Simulation summary

Task: estimate the DFT-r2SCAN result for a cadmium substitutional on gallium neighboring an oxygen substitutional on phosphorus in cubic GaP.
Answer: metastable ε(1−/0) − E_v 1.54 eV and metastable ε(2−/1−) − E_v 1.58 eV

Q: What does DFT-r2SCAN give for rhombohedral NiTi3S6(0001) (R-3, #148) (Ni-terminated, with 3 S beneath and, on the other side, terminated by 3 S, with Ti beneath)?
A: The mean surface energy γ is 0.41 J m-2 and the mean tensile surface stress averaged over in-plane directions is -0.6 N/m.

Q: What does r2SCAN+rVV10 give for tetragonal SrCuPS4(1 1 2) (I-4, #82) (S-terminated, with SrCuP beneath, from the bulk band edges)?
A: The electron affinity (EA) is 3.4 eV.

Q: What does r2SCAN+rVV10 give for rhombohedral VTe2 (R-3m, #166)?
A: The computed band gap of the monolayer is 0.35 eV, the computed minimum spin-conserving direct band gap of the monolayer is 0.48 eV and the computed monolayer band gap with spin-orbit coupling is 0.21 eV.